HSE predicts that Ag7Cu (I4/mmm) has an average DOS within approximately ±0.4 eV of the Fermi level of 0.239 states/eV per atom.
rVV10 gives the (10-10) surface of hexagonal Ca3IrAl3Si2 (P-62m) (11.8 Å thin film) an average DOS within approximately ±0.2 eV of the Fermi level of 0.612 states/eV per atom.
r²SCAN predicts that oxygen-site nitrogen (N_O) in tetragonal Cs2MoOCl5 (I4mm) (1 out of 4) has a calculated widest DOS gap near the Fermi level E_F of 0.937 eV and a calculated highest occupied to lowest unoccupied eigenvalue gap of 0.497 eV.
HSE gives a neutral missing platinum atom (v_Pt) (next to 3 Ge, 4 Pt and 2 Si) in monoclinic Pt6Ge3Si (C2/m) (30-atom simulation cell, with respect to the elemental phases) (remark: doubtful: it includes the strain energy of another functional's geometry) an E_form of 1.32 eV.
r²SCAN predicts that Ga3Al2P2Sb3 (Cm) has a unit-cell edge length a of 13.77 angstrom, a unit-cell edge length b of 4.148 angstrom and a cell parameter along the c axis of 10.14 angstrom.
r2SCAN+rVV10+SOC predicts that aluminum-site cadmium (Cd_Al) (8-fold site) in rhombohedral HfNi4Al3 (R-3m) (1 out of 12) has a substitution energy of 1.49 eV.
r2SCAN+rVV10 predicts that orthorhombic Ni3Pt4In (Pmmm) has an average DOS within approximately ±0.4 eV of the Fermi level of 0.828 states/eV per atom, a degree of spin polarisation around E_F of -56.71 % and a maximum site-projected spin moment of 0.994 μ_B.
MS2 predicts that the (001) surface of YScN2 (I41/amd) (13.9 Å film) (remark: doubtful: it includes the strain energy of another functional's geometry) has an E_surf of 1.21 J/m2.
vdW-DF2 predicts that niobium-site magnesium (Mg_Nb) (7-fold site) in tetragonal Nb5Te4 (I4/m) (1 out of 15) has an average DOS within approximately ±0.4 eV of the Fermi level of 0.497 states/eV per atom.
mBEEF predicts that monoclinic Al6AsSb5 (C2) has a calculated band-gap energy of 1.64 eV.
DFT-LDA predicts that orthorhombic MgHg2S3 (Imm2) has a CBM effective mass of 0.06 m_e.
optB88-vdW gives a neutral missing aluminum atom (v_Al) (site 3 of 7) in orthorhombic Al7P3As3Sb (Imm2) (28 atoms per supercell) a calculated widest DOS gap near the Fermi level E_F of 0.671 eV and a calculated highest occupied to lowest unoccupied eigenvalue gap of 0.000 eV.
HSE predicts that the (110) surface of orthorhombic Ba2PN3 (Cmcm) (10.9 Å thin film) has an EA of 1.25 eV.
HSE predicts that the (11-20) surface of rhombohedral MgAgCl3 (R-3) (13.0 Å thin film) has a calculated minimum direct energy gap of 4.381 eV.
mBJ gives magnesium-site silver (Ag_Mg) in CaIrO3-type MgGeO3 (1 out of 6) a total spin magnetic moment of the cell of 1 μ_B and a maximum site-projected spin moment of 0.506 μ_B.
PBEsol+U predicts that the (001) surface of orthorhombic UPO4Cl (Cmcm) (3.5 Å thin film) has a maximum site-projected spin moment of 2.051 μ_B.
DD-RSH-CAM gives a neutral missing zinc atom (v_Zn) (site 1 of 4) in trigonal Mg3CdZn4O8 (P3m1) (48 atoms per supercell) (remark: doubtful: the step to a band edge, which was taken from another method's bands, may not hold here) a calculated highest occupied to lowest unoccupied eigenvalue gap of 0.382 eV.
CHGNet 0.3.0+D3(BJ) (machine-learned potential) predicts that monoclinic Hf4ZrSe10 (C2/m) has a V/N of 24.1 A^3/atom.
HSE gives the (100) surface of orthorhombic La2Cu2O5 (Pbam) (10.8 Å thin film) a calculated band-gap energy of 0.00 eV.
N12 gives the (100) surface of orthorhombic Y2Co2Zn (Immm) (8.1 Å thin film) an electron work function of 3.02 eV.
DFT-LDA predicts that a sheet of rhombohedral ScGeBiTe4 (R3m) (number of layers: 1) (remark: doubtful) has an EA of 4.94 eV.
r²SCAN predicts that monoclinic V2Pd5 (C2/c) has a net magnetization of 0.54 μ_B/atom.
optB86b-vdW predicts that a neutral S vacancy (site 1 of 4) in CdZn3S4 (Cm) (32-atom cell, from the pure elements) (remark: doubtful: it includes the strain energy of another functional's geometry) has an E_form of 3.21 eV.
rVV10 gives monoclinic PdSnSe3 (P21/m) a V/N of 24.3 A^3/atom.